DFT-LDA run on cubic BaZrO3, under uniaxial strain of +1.6% in the [111] direction, other dimensions fixed finished: mean nearest-neighbor separation = 2.262 Å, minimum distance from Zr to its nearest neighbors = 2.092 Å, maximum distance from Zr to its first-shell neighbors = 2.092 Å